Computed values

crystal; symmetry; system; theory; remark; result
monocation [Ir(C₃H₂O₄)(H₂O)₄]⁺ in water solution; -; "octahedral, singlet, ligand bound by 2 carboxyl O; ligand, in any protonation state: malonate"; B3LYP-D4/C-PCM with no outer waters; -; highest harmonic frequency 3766 cm-1
a P vacancy near the interface of pseudomorphic In0.5Ga0.5As on InP(001); -; 8.2 Å into the InP from interface 1, at a site bonded to 4 In; HISS; "one site in one model; shallow levels aren't counted"; "q(EF = E_VBM), In₀.₅Ga₀.₅As 1 e; stable charge state at the CBM of In₀.₅Ga₀.₅As -1 e"
ordered Hf₀.₅Zr₀.₅O₂; Pc; complex formed by a C substitutional on O and a C substitutional on O, orthorhombic (polar), (001) planes occupied alternately by Hf and Zr, defect charge +4, O site with CN = 4, C1 local symmetry; PBEsol at r2SCAN's lattice; the structure may be metastable in r2SCAN; length of the defect's C-C bond 1.354 Å
amorphous multicomponent oxide with In, Ga and Zn cations in a mole ratio of 2:1:1; -; "O atom (of a hydroxyl; neighbours Zn at 2.00 Å (which has 5 O), In at 2.18 Å (6 O), In at 2.25 Å (6 O); H at 1.007 Å; 1.01 Å from the defect) at interstitial H (charge +1; as a hydroxyl; nearest metals Ga at 2.4 Å, In at 2.5 Å, Zn at 2.6 Å, In at 2.6 Å and Zn at 3.0 Å)"; r2SCAN with half a core hole; "such values missed their lab check; a learned potential made the glass"; "O K-edge NEXAFS onset shift referenced to the same atom without the defect 1.81 eV; O K-edge NEXAFS centroid shift referenced to the same atom without the defect 1.62 eV"